First-principles data

DFT-LDA predicts that RuNi2Pt2Pd (P4/mmm) (+2% biaxial strain in the (001) plane, other dimensions held) has a calculated E_gap of 0.00 eV. HSE06 hybrid DFT gives Ni2Mo3W3 (No. 99) ([001]–[110] shear strain: +3%) a calculated E_gap of 0.00 eV. GGA-PBEsol predicts that Ru5Ni2Si2Ge2 (P3m1) has a calculated E_gap of 0.00 eV. r2SCAN meta-GGA gives AlAgGeO4 (No. 82) (+2.4% (001) biaxial strain, out-of-plane dimension fixed) a calculated E_gap of 1.23 eV. HSE06 hybrid DFT gives Mg2BaO3 (No. 71) a calculated E_gap of 4.73 eV. DFT-LDA predicts that FeRu2Co (No. 123) has a calculated E_gap of 0.00 eV. SCAN predicts that VRb3CO8 (No. 8) has a calculated E_gap of 2.68 eV. r2SCAN-L gives MgCdSe2 (Amm2) a calculated E_gap of 1.72 eV. GGA-PBEsol gives zinc oxide (ZnO) ([11-20]–[1-100] shear strain: +0.75%) a calculated E_gap of 0.71 eV. When unstrained ZnO (wurtzite, P63mc) is measured, the band gap is 3.37 eV. HSE06 hybrid DFT gives SrAgZn (P-62m) a calculated E_gap of 0.00 eV. r2SCAN meta-GGA predicts that Pb2SeS3 (No. 65) (remark: doubtful: the gap is so narrow that the bands may be crossed or inverted) has a calculated E_gap of 0.11 eV. GGA-PBEsol gives Rh4Mo (No. 139) a calculated E_gap of 0.00 eV.